r2SCAN+rVV10 predicts that a free-standing ZrO2 slab (parent phase: polar orthorhombic Pca21, orientation: (111), cation layers: 5) (polar axis c, with 1 × (O²⁻ added on the positive face and O²⁻ taken off on the negative face) per 46 Å² cell) (remark: not checked against measurements) has a layer-resolved ECoN, cation layer 1 from the positive (P+) polar surface of 5.3, a layer-resolved ECoN, cation layer 2 from the positive (P+) polar surface of 6.7, a layer-resolved ECoN, cation layer 3 from the positive (P+) polar surface of 6.9, a layer-resolved ECoN, cation layer 4 from the positive (P+) polar surface of 6.6 and a layer-resolved ECoN, cation layer 5 from the positive (P+) polar surface of 5.3.

r2SCAN+rVV10 predicts that a free-standing (001) film of 10 cation layers cut from rutile (P42/mnm) TiO2 (at +2% biaxial strain, bare) (remark: not checked against measurements) has a CN_eff (cation layer 1 from the higher-E_vac side) of 3.8, a CN_eff (cation layer 2 from the higher-E_vac side) of 4.8, a CN_eff (cation layer 3 from the higher-E_vac side) of 5.1, a CN_eff (cation layer 4 from the higher-E_vac side) of 5.3, a CN_eff (cation layer 5 from the higher-E_vac side) of 5.3 and a CN_eff (cation layer 6 from the higher-E_vac side) of 5.3.

r2SCAN+rVV10 gives a free-standing cubic (P-43m) HfO2(111) slab with 3 cation layers (clean surface, symmetry-constrained) (remark: not checked against measurements; keeps its phase only while its symmetry is held) a CN_eff (cation layer 1 from the higher-E_vac side) of 6.6, a CN_eff (cation layer 2 from the higher-E_vac side) of 7.6 and a CN_eff (cation layer 3 from the higher-E_vac side) of 6.6.

r2SCAN+rVV10 gives a free-standing (10-10) film of 6 cation layers cut from wurtzite (P63mc) GaN (2×1 cell, with 2 NH3 taken up on each face per 33 Å² cell) (remark: not checked against measurements) a mean effective coordination number CN_eff for cation plane 1 from the top surface and its counterpart from the bottom surface of 4.0, a mean effective coordination number CN_eff for cation plane 2 from the top surface and its counterpart from the bottom surface of 4.0 and a mean effective coordination number CN_eff for cation plane 3 from the top surface and its counterpart from the bottom surface of 4.0.